Computed values

Q: What does SevenNet-l3i5 (machine-learned potential) give for a neutral Cd monovacancy in zinc-blende CdSe (Se-rich limit, 32-atom supercell)?
A: The formation energy E$_f$ is 1.46 eV.

Q: What does DFT (PBEsol) give for a neutral C monovacancy in CNbTa (P3m1, no. 156) (27 atoms per supercell, pure elements as reference)?
A: The formation energy E$_f$ is 3.02 eV.

Q: What does PBE+D3 give for a neutral Sb monovacancy (site 3 of 3) in BiSb$_3$Se$_2$Te$_4$ (Cm, no. 8) (30 atoms per supercell, pure elements as reference) (remark: doubtful: it includes the strain energy of another functional's geometry)?
A: The formation energy E$_f$ is 1.95 eV.

Task: estimate the r2SCAN meta-GGA result for a neutral Ti monovacancy in a sheet of S$_3$Ti (S-rich limit, 32-atom supercell).
Answer: formation energy E$_f$ 2.60 eV

Task: estimate the PBEsol+D3(BJ) result for a neutral P interstitial in Al$_2$As$_2$GaP (P3m1, no. 156) (24 atoms per supercell, pure elements as reference) (remark: doubtful: it includes the strain energy of another functional's geometry).
Answer: formation energy E$_f$ 2.72 eV

Q: What does PET-MAD-S 1.6 (machine-learned potential) give for a neutral Mo-on-Hf antisite in Hf2NbMoN4 (P-6m2) (32-atom cell, from the pure elements)?
A: The formation energy E$_f$ is 2.83 eV.

Task: estimate the vdW-DF-C09 result for a neutral Cd monovacancy in BeCdS$_4$Zn$_2$ (P3m1, no. 156) (32 atoms per supercell, pure elements as reference) (remark: doubtful: it includes the strain energy of another functional's geometry).
Answer: formation energy E$_f$ 2.73 eV

Q: What does PBE+D3(BJ) give for a neutral Zn vacancy in SnZnSeTe (R3m) (28-atom cell, from the pure elements)?
A: The formation energy E$_f$ is 0.72 eV.

Task: estimate the r2SCAN meta-GGA result for a neutral Ti monovacancy (next to 2 C and 4 N) in CN$_4$Ti$_5$ (C2/m, no. 12) (30 atoms per supercell, pure elements as reference).
Answer: formation energy E$_f$ 4.28 eV

Task: estimate the DFT (PBE) result for a neutral Bi monovacancy in rhombohedral BiFeO$_3$ (R3c, no. 161) (30 atoms per supercell, pure elements as reference).
Answer: formation energy E$_f$ 3.57 eV

Q: What does revPBE give for a neutral O interstitial in AlGa$_2$N$_3$ (Imm2, no. 44) (30 atoms per supercell, pure elements as reference) (remark: doubtful: it includes the strain energy of another functional's geometry)?
A: The formation energy E$_f$ is 2.44 eV.

Q: What does r2SCAN meta-GGA give for a neutral Si interstitial in C$_2$SiSn (P6$_3$mc, no. 186) (32 atoms per supercell, pure elements as reference) (remark: doubtful: it includes the strain energy of another functional's geometry)?
A: The formation energy E$_f$ is 6.68 eV.

Q: What does r2SCAN meta-GGA give for a neutral P vacancy (next to 4 Al) in InAlP2 (P-4m2) (32-atom cell, from the pure elements)?
A: The formation energy E$_f$ is 4.66 eV.

Task: estimate the r2SCAN meta-GGA result for a neutral Sn monovacancy in GeSSeSn (R3m, no. 160) (28 atoms per supercell, pure elements as reference) (remark: doubtful: it relaxed to a cell whose proportions differ from the given one's by over 8%).
Answer: formation energy E$_f$ 0.67 eV

Task: estimate the optB88-vdW result for a neutral S monovacancy in MoNbSSe$_3$ (P3m1, no. 156) (24 atoms per supercell, pure elements as reference) (remark: doubtful: it includes the strain energy of another functional's geometry).
Answer: formation energy E$_f$ 3.45 eV

Task: estimate the DFT (PBE) result for a neutral Cr monovacancy in CrS$_4$Ti (Cmmm, no. 65) (24 atoms per supercell, pure elements as reference).
Answer: formation energy E$_f$ 4.01 eV

Task: estimate the PET-OMat-S (machine-learned potential) result for a neutral H interstitial in MnP$_4$Rh (P2/m, no. 10) (24 atoms per supercell, pure elements as reference).
Answer: formation energy E$_f$ 0.74 eV

Task: estimate the DFT (PBE) result for a neutral O vacancy in calcite-type GaBO3 (R-3c) (40-atom cell, from the pure elements).
Answer: formation energy E$_f$ 5.69 eV

Task: estimate the PET-MAD-S 1.6 (machine-learned potential) result for a neutral S monovacancy (site 4 of 4) in SSeW (P3m1, no. 156) (36 atoms per supercell, pure elements as reference) (remark: doubtful: it includes the strain energy of another functional's geometry).
Answer: formation energy E$_f$ 3.61 eV

Task: estimate the MACE-MPA-0 (machine-learned potential) result for a neutral C vacancy in In2CO (R3m) (28-atom cell, from the pure elements).
Answer: formation energy E$_f$ -1.79 eV

Task: estimate the DFT (PBEsol) result for a neutral As antisite on the Ga site in zinc-blende AsGa (As-rich limit, 32-atom supercell).
Answer: formation energy E$_f$ 1.43 eV

Task: estimate the LAK result for a neutral Ge antisite on the Hf site in GeHfO$_4$ (P6$_3$mc, no. 186) (36 atoms per supercell, pure elements as reference) (remark: doubtful: it includes the strain energy of another functional's geometry).
Answer: formation energy E$_f$ 6.23 eV

Task: estimate the DFT (PBE) result for a neutral Hf interstitial in zinc-blende CHf (Hf-rich limit, 32-atom supercell) (remark: doubtful: it includes the strain energy of another functional's geometry).
Answer: formation energy E$_f$ 3.26 eV

Task: estimate the Tersoff (force field) result for a neutral single vacancy in 2H-Ge ((0001) biaxial strain ε = +1.2%, 36-atom cell, relative to the pure elements).
Answer: formation energy E$_f$ 3.54 eV
Measurements on Ge (Fd-3m) find a vacancy formation energy of 192.9 kJ/mol.